bixbyite In2O3 (space group Ia-3), Hf on In's site next to interstitial O, charge -1, C1 symmetry / r2SCAN meta-GGA / bond length O-Hf (at the defect, 80-site cell, one k-point) 2.008 Å / net spin moment 0 μB
H-terminated diamond(111) (one H per surface C atom), band of the C-H stretch of CH bonded to three C (5 modes per cell) at the reacting site before the step C-H* + Hf(NMe2)4 → C-Hf(NMe2)3* + HNMe2, supercell cross-section 0.9 nm² / DFT (PBEsol) (remark: not checked against measurements; rough, from few k-points) / infrared intensity (per cell, summed over both in-plane directions) 0.0 km/mol
TiO2:Zn (anatase, 1 Zn_Ti and 1 Zn_int in 16 formula units), configuration: lowest-energy found, stress: none, space group: Pm / DFT (PBEsol) (remark: not checked against measurements; functionals give different space groups) / lowest zone-center optical phonon (49-atom cell, no LO-TO splitting) 47 cm-1 / highest zone-center optical phonon (49-atom cell, no LO-TO splitting) 820 cm-1
ligand redistribution SiH(CH2CH3)2(CH3)(g) + Zn(C2H5)2(g) → SiH(CH2CH3)3(g) + Zn(C2H5)(CH3)(g) / PW6B95-D3(BJ)//ωB97X-D3(BJ) (remark: not checked against measurements) / activation enthalpy at 298 K (from separated reactants, singlet path) 168.9 kJ/mol
Si0.5Ge0.5(100)-(2×1), with one F on each dimer atom, etch step (*GeF)(*Si)2SiF + H(g) → (*Si)2SiHF + *GeF• (H• breaking the Si-Ge dimer bond, from the Si side), at a site with one Si that starts bonded to F at 1.60, Si at 2.35, Si at 2.36 and Ge at 2.47 Å, whose 2.47 Å bond breaks, 1.22 nm² cell / r2SCAN+rVV10 (remark: not checked against measurements; one random arrangement of the alloy) / reaction energy (from the separated reactants to the product) -1.92 eV
gaseous Se(tBu)2, name: bis(tert-butyl)selenium / binary-encounter-Bethe (BEB) theory on G0W0 levels//ωB97X-D3(BJ) (remark: not checked against measurements) / electron-impact ionization rate coefficient (Maxwellian electrons, kT = 2 eV) 1.1e-15 m³/s / electron-impact ionization rate coefficient (Maxwellian electrons, kT = 3 eV) 7.3e-15 m³/s / electron-impact ionization rate coefficient (Maxwellian electrons, kT = 5 eV) 4.3e-14 m³/s / electron-impact ionization rate coefficient (Maxwellian electrons, kT = 10 eV) 2.1e-13 m³/s
monoclinic HfO2, O vacancy complexed with S on the O site, charge +1, spin 1/2, on the O site with 3 Hf at a mean 2.08 Å and the O site with 3 Hf at a mean 2.08 Å, about C1 symmetry, nucleus: Hf with 6 O at 2.04 to 2.22 Å, with the most spin / PBEsol on HSE06 geometries (remark: hardly checked against measurements for such a metal; the orbital term is left out, and may be large; the isotropic part lacks core polarization) / isotropic ¹⁷⁷Hf hyperfine coupling a 87.4 MHz / axial ¹⁷⁷Hf hyperfine coupling b (A∥ = a + 2b) 10.8 MHz
amorphous In-Ga-Zn oxide (In:Ga:Zn = 1:4:1), O atom (bonded to 1 In and 2 Ga; 3.42 Å from the defect) at interstitial H (charge -1; as a hydroxyl; nearest metals Zn at 2.4 Å, Ga at 2.4 Å, Ga at 2.4 Å, Ga at 2.5 Å and Ga at 2.7 Å) / LAK on r2SCAN geometries (remark: such values missed their lab check; a learned potential made the glass; metals trap two of the electrons, and in HSE06 such forms are almost never as stable as charge +1; includes a lasting rearrangement of the glass) / quadrupole coupling C_Q of ¹⁷O 4.18 MHz
GeS2 in non-crystalline form, reaction S-S + CH3OH → S-OCH3 + H-S of one molecule with one S-S bond, reacting bond 2.06 Å long, chosen for a low transition-state energy, attacked atom S bonded to 1 S and 1 Ge, leaving atom S bonded to 1 S and 1 Ge, angle 100° to the bond / rev-vdW-DF2 on r2SCAN+rVV10 geometries (remark: the same calculation in r2SCAN+rVV10 missed its lab check on reaction energies; a learned potential made the glass; other bonds change too) / reaction energy (from the free gas and the empty glass, negative if favourable) 1.08 eV
gas-phase oxidative addition Ru(CH3)Cp(CO) + H2O → RuH(CH3)Cp(OH)(CO) / transition-state theory with Eckart tunneling on PBE0-D3(BJ)//ωB97X-D3(BJ) (remark: the same calculation in ωB97M-V missed its lab check on rates; may be far slower at low pressure) / log10 of the rate constant in cm³ molecule⁻¹ s⁻¹ (100 °C, high-pressure limit) -19.6 / log10 of the rate constant in cm³ molecule⁻¹ s⁻¹ (200 °C, high-pressure limit) -18.5 / log10 of the rate constant in cm³ molecule⁻¹ s⁻¹ (300 °C, high-pressure limit) -17.7 / log10 of the rate constant in cm³ molecule⁻¹ s⁻¹ (400 °C, high-pressure limit) -17.1
Al2Cu (space group I4/mcm), Sc on the Cu site, chemical-potential range limited by precipitation of the pure elements or by vacancies forming spontaneously, without other compounds as competing phases / optB86b-vdW on r2SCAN geometries (remark: not checked against measurements) / solution energy (Cu-rich, Sc from bulk Sc) 1.30 eV / solution energy (Al-rich, Sc from bulk Sc) 0.82 eV
AsGeSe (space group Pnna), F interstitial defect, dopant-favourable growth limit, μ_F − μ_F(elemental) = -3.22 eV / r2SCAN+rVV10 with HSE06 band edges (remark: a lower state may be missing; not checked against measurements) / formation energy with Fermi level at valence band top (charge +3) 1.09 eV / formation energy with Fermi level at valence band top (charge +2) 1.23 eV
otherwise hydrogen-covered silicon (110) face, band of the Si-H stretch of SiH bonded to three Si (2 modes per cell) at the reacting site after the step SiH2Cl2(g) → SiH2Cl* + Cl* (at two bonded surface atoms (bare Si and bare Ge)), supercell cross-section 1.3 nm² / rev-vdW-DF2 (remark: the product may have lower forms) / mean length of the stretching bonds 1.502 Å
indium zinc oxide (amorphous, 1 In per 3 Zn), Zn atom (bonded to 4 O; 3.29 Å from the defect) at an O vacancy holding one H (charge +1; as H on metal; the missing O was bonded to 1 In and 3 Zn; nearest metals Zn at 2.0 Å, Zn at 2.1 Å, In at 2.4 Å, Zn at 2.8 Å and Zn at 3.4 Å) / r2SCAN meta-GGA (remark: not checked against measurements; a learned potential made the glass; without the cell's charged background, about 0.2 eV higher per unit of positive charge; with the core hole its sign may differ) / initial-state Zn 1s binding-energy shift (relative to its element's mean in the defect-free film) -0.04 eV / initial-state Zn 1s binding-energy shift (relative to the same atom without the defect) 0.05 eV
AsO(C6H4O2)(OH)²⁻ ion in water solution, trigonal pyramidal, singlet, ligand bound by 1 phenolic O; ligand, in any protonation state: catecholate / ωB97M-V/SMD//B3LYP-D4 with no outer waters / HOMO energy -7.123 eV / LUMO energy (may be a diffuse state) 1.327 eV / continuum solvation energy -834.8 kJ/mol / dipole moment (about the center of mass) 7.29 D
bixbyite O3Y2, N on the O site complexed with N on the O site, charge -1, spin 1/2, about C2 symmetry, nucleus: O with 4 Y at 2.25 to 2.37 Å, 2.97 Å from the atom with the most spin, mean of 2 alike / PBEsol on HSE06 geometries (remark: this charge is never the stable one) / isotropic ¹⁷O hyperfine coupling a -0.87 MHz / axial ¹⁷O hyperfine coupling b (A∥ = a + 2b) -1.64 MHz / quadrupole coupling eQVzz/h of ¹⁷O -0.62 MHz / net spin on the atom (in its Voronoi cell) 0.010 electrons
orthorhombic Hf0.5Zr0.5O2 between TiN(111) electrodes with 5.6 more O per nm², O atom (bonded to 2 Hf at 1.99 to 2.21 Å and 2 Zr at 2.12 to 2.65 Å; 2.7 Å from the defect's centre; 4.0 Å into the orthorhombic Hf0.5Zr0.5O2 from the electrode's outer plane that the polarization points towards) at H on O's site (1.9 Å into the orthorhombic Hf0.5Zr0.5O2 from the electrode's outer plane that the polarization points towards) in a stack / r2SCAN meta-GGA (remark: one small model of the interface; the oxide has a head-to-head domain wall) / Bader charge of O (ground state) -1.34 e / gain of electrons on the atom with a core hole (in the bands within about 1 eV of the Fermi level) 0.00
zinc-blende InP (space group F-43m), Ti on the In site, charge +1, atom: In with 4 P at 2.55 to 2.61 Å, 4.2 Å from the defect / r2SCAN ΔSCF (remark: such values missed their lab check, which had only other elements; one k-point can split like atoms by about 0.3 eV) / core-level In 3d binding-energy shift (relative to the perfect crystal) 0.27 eV / initial-state part of the In 3d shift (relative to the perfect crystal) 0.29 eV / final-state (screening) part of the In 3d shift (relative to the perfect crystal) -0.02 eV
a-In–Ga–Zn–O with cation ratio In:Ga:Zn = 3:1:1, O atom (bonded to 2 In and 1 Zn at 1.88 to 2.08 Å), defect-free, melt-quenched sample 5 / r2SCAN with semicore states (remark: such values missed their lab check; a learned potential made the glass) / quadrupole coupling C_Q of ¹⁷O 5.33 MHz
PTa (space group I41md), unsupported 2.85-nm-thick nanosheet with (001) faces, made, thickness: 20 atomic layers, surfaces: nonequivalent, top termination: Ta / r2SCAN meta-GGA (remark: magnetic here, unlike the bulk, perhaps spuriously) / relaxed interlayer spacing (layers 1 and 2 from the top) 0.765 Å / relaxed interlayer spacing (layers 2 and 3 from the top) 1.935 Å / relaxed interlayer spacing (layers 3 and 4 from the top) 0.956 Å
Ti at the Ru(0001)/N-terminated WC-type TaN(0001) coincidence interface, 1.01 nm² of interface per solute atom, surface cell ratio 16:13, relative rotation 13.9°, residual TaN strain 2.2% / 2.2% / r2SCAN meta-GGA (remark: this method missed its lab check; an idealized interface, with no sites tried inside the TaN; the fracture surfaces are metastable) / Rice-Wang change in the work of separation per solute atom (negative if embrittling) (solute on the TaN fracture surface) -0.64 eV / change in the work of separation per area (solute on the TaN fracture surface) -0.10 J/m²
amorphous SnO2, one H2O molecule, at one cell's lowest site, centred 1.99 Å from the nearest atom of the undisturbed glass, closest contact H to O 1.45 Å, at rest / r2SCAN+rVV10 (remark: a learned potential made the glass; for the intact gas, which may also react with the glass) / Bader charge of the molecule -0.02 e / longest bond length in the molecule 1.024 Å / largest displacement of an atom of the glass 0.72 Å / strain energy of the glass 1.05 eV
a-SiO2 with 4.1 surface OH sites per nm², band of the Si-O stretch of OH bonded to Si (mixed with the antisymmetric Si-O stretch of OH bonded to Si; bend of OH bonded to Si; the higher in wavenumber of 2 such; one mode per cell), supercell cross-section 1.5 nm² / HSE06-D3(BJ) (remark: such values missed their lab check in r2SCAN+rVV10; one small patch, and a learned potential made the glass) / harmonic wavenumber 1070 cm-1
Si-Ge bond oxidation of the SiGe model cluster SiH3-GeH3 by aqueous peroxyacetic acid/HF, 3 more explicit waters, c(etchant) = 1 mol/L, etchant preassembled, oxidation in one step / ωB97M-V/SMD//B3LYP-D4 (remark: this method missed its lab check) / Gibbs energy of the reactant complex relative to the separated reactants (25 °C) 26.6 kJ/mol / Gibbs energy of the transition state relative to the separated reactants (Si-O forms, Ge-O forms, Si-Ge breaks, O-O breaks and 2 H transfers, 25 °C) 118.4 kJ/mol / Gibbs energy of the product complex relative to the separated reactants (25 °C) -409.2 kJ/mol